First-principles data

r2SCAN+rVV10 run on hydroxylated α-cristobalite SiO2(101) (single silanols, 4.9 OH/nm²), reaction O-SiH3* + H → O-SiH2* + H2 (hydrogen abstraction by a radical; following O-H* + SiH3(NiPr2) → O-SiH3* + HNiPr2; the grafted Si is bonded to one O of the surface), lateral cell size 1.63 nm² (remark: charges from the smooth valence density) finished: net Bader charge of the reacting Si at the TS = 2.77 e
r2SCAN+rVV10 run on amorphous Si3N4 with surface densities of 4.3 NH2 and 4.3 NH per nm², reaction [C6H4N3]* + HfCl4 → Cl* + [C6H4N3]HfCl3 at a full inhibitor layer of benzotriazole (bound by benzotriazole + NH2* → C6H4N3* + NH3; 3.4 per nm²), slab cell with a surface area of 1.16 nm² (remark: one patch of a glass that a learned potential made; the slab has a lower form) finished: Bader charge on the reacting Si atom in the transition state = 3.02 e, Bader charge on the reacting N atom in the transition state = -0.36 e, Bader charge on the reacting Hf atom in the transition state = 2.47 e, Bader charge on the reacting Cl atom in the transition state = -0.69 e